Computed values

Within rev-vdW-DF2//r2SCAN+rVV10, the reaction N-H* + Ru(C6H6)(chd) → N-Ru(chd)(C6H6·H)* (Ru(C6H6)(chd) = (benzene)(1,3-cyclohexadiene)ruthenium) on AlN(0001) with 3/4 ML NH2 and 1/4 ML NH3 on the top-layer Al atoms (1.00 nm² cell) (remark: r2SCAN+rVV10 missed its lab check on barriers; a higher saddle may lie on the way; a lower path may exist; the polar slab has an unscreened field) is found to have an ETS − EIS, with the adsorbed state as initial state (IS) of 3.42 eV and an energy of the transition state with respect to the separated reactants of 2.89 eV.

Within RPBE//r2SCAN+rVV10, the reaction O-H* + O-GaEt2* → (O)2GaEt* + C2H6 (later ligand exchange; following O-H* + GaEt3 → O-GaEt2* + C2H6; the grafted Ga is bonded to one O and one OH of the surface) on amorphous SiO2 with 4.1 OH/nm² (1.45 nm² cell) (remark: r2SCAN+rVV10 missed its lab check on barriers; one patch of a glass that a learned potential made) is found to have an activation energy barrier (Ea) of 1.15 eV and a reverse activation barrier measured from the adsorbed final state of 1.76 eV.

Within HSE06-D3(BJ)//r2SCAN+rVV10, the reaction O-Hf(NEtMe)3* + O3 → O-Hf(NEtMe)2(NMeCHMe-OOOH)* (oxidant's insertion; following O-H* + Hf(NEtMe)4 → O-Hf(NEtMe)3* + HNEtMe; the grafted Hf is bonded to two O of the surface) on hydroxylated (-111) surface of monoclinic HfO2, bearing 2.3 terminal and 2.3 bridging OH groups per square nanometre (1.31 nm² cell) (remark: not checked against measurements; a barrierless path may exist; a higher saddle may lie on the way; a lower path may exist; a spin crossing wasn't calculated; one determinant describes ozone poorly) is found to have an activation barrier from an intermediate of 0.85 eV, an ETS − E(separated reactants) of -0.67 eV and a ΔE‡_rev of 1.92 eV.

The reaction O-H* + Ti(OiPr)4 → O-Ti(OiPr)3* + iPrOH (first ligand exchange) on hydroxylated monoclinic ZrO2(001), with 7.5 bridging OH per nm² (1.07 nm² cell) was studied in ωB97M-V//r2SCAN+rVV10 (remark: r2SCAN+rVV10 missed its lab check on barriers; crowded by its periodic images), where its surface reaction barrier from the adsorbed reactant, E_act equals 0.25 eV, its ETS − E(separated reactants) equals -2.36 eV and its reverse activation barrier measured from the adsorbed final state equals 0.02 eV.